Calculated properties

At the an optimally tuned hybrid with spin-orbit coupling level, chalcopyrite AgGaS2 shows a calculated E_g of 2.65 eV. Measurements on AgGaS2 (I-42d) find a band gap of 2.62 eV (298 K).

At the G0W0 with spin-orbit coupling level, HfO4Sn [No. 13] shows a calculated E_g of 5.73 eV.

At the HSE06 level, N2S3Sm4 [No. 12] (remark: 4f levels left out) shows a calculated E_g of 2.12 eV.

At the HSE06 level, Li2CaCeF8 [I-4] shows a calculated E_g of 4.86 eV.

At the HSE06 level, AsSe2 [No. 5] shows a calculated E_g of 1.75 eV.

At the HSE06 level, ordered In0.5Al0.5N [No. 26] shows a calculated E_g of 2.54 eV. Measurements on In0.5Al0.5N (alloy, wurtzite, P63mc) find an optical gap of 2.56 eV (film, sputtered on sapphire, degenerate n-type 10^20-10^21 cm-3, Burstein-Moss shifted).

At the HSE06 level, Cs3F6Y [No. 139] shows a calculated E_g of 7.31 eV.

According to r²SCAN, MgRu6Zr5 [No. 164] has a calculated E_g of 0.00 eV.

At the HSE06 level, CuGaMg2Se4 [No. 121] shows a calculated E_g of 2.21 eV.

According to HSE06, ordered Hg0.5Cd0.5BeS2 [No. 121] has a calculated E_g of 2.65 eV.

At the HSE06 level, B-type Gd2O7Si2 shows a calculated E_g of 6.41 eV.

At the r2SCANh level, Bi2Si2O7 [C2/m] shows a calculated E_g of 3.43 eV.